Calculated properties

Ti2Nb2CN3(110) surface (P4mm), 10.8 Å thick layer / r²SCAN+rVV10 / work function: 3.21 eV
La3GaO (C2/m), (110) surface, 12.4 Å film / r²SCAN+D3(BJ)-ATM / work function: 2.37 eV
Sc5GeSe5 (C2/m), (100) surface, 17.1 Å film / PBEsol / work function: 3.84 eV
Au3Sb2, film, in (0001) orientation,, thickness: approx. 8 Å / v2-sregTM / work function: 4.45 eV
ScPtAgZn, film, in (110) orientation,, approximately 9 Å thick, with Au on the outermost Ag sites / r²SCAN / work function: 4.21 eV
InGaAs2(11-20) surface (R-3m), 7.7 Å thick layer / HSE06 / work function: 4.77 eV
MnFe2Ni3(110) surface (Amm2), 6.1 Å thick layer / BLYP / work function: 3.49 eV
Nb3WMo2, film, in (001) orientation,, roughly 14 Å in thickness, a {110} face of the cubic parent, outermost molybdenum substituted with cobalt / PBEsol / work function: 4.41 eV
Sc4IrCu2Al (R-3m), (10-10) surface, 4.0 Å film / HSE06 / work function: 3.20 eV
FeCo5(010) surface (Cmmm), 10.5 Å thick layer / PBEsol / work function: 4.72 eV
Hf3Zr3GaSb2(10-10) surface (P-62m), 13.0 Å thick layer / HSE06 / work function: 3.58 eV
InBiO4 (Cmmm), (100) surface, 10.2 Å film / r²SCAN / work function: 7.42 eV
ZrRh5Al4(101) surface (P4/mmm), 8.7 Å thick layer / PBEsol / work function: 3.97 eV
SrRuGa(101) surface (P4/nmm), 15.1 Å thick layer / HSE06 / work function: 3.69 eV
Nb2MoNi(110) surface (P4/mmm), 4.5 Å thick layer / HSE06 / work function: 4.28 eV
TaPd8 (I4/mmm), (100) surface, 8.2 Å film / BLYP / work function: 4.34 eV